Calculated properties

* RuFe (No. 221): DFT (PBE) lattice constant a 2.955 Å, density 10.10 g/cm³, mean distance to the nearest neighbour 2.559 Å
* Sr2ZrSnO6 (I4/m), +0.75% biaxial strain in the (001) plane: r2SCAN meta-GGA lattice constant a 5.786 Å, lattice constant c 8.240 Å, density 5.793 g/cm³, mean distance to the nearest neighbour 2.177 Å, shortest distance from O to its first shell of neighbours 2.048 Å, longest distance from O to its first shell of neighbours 2.097 Å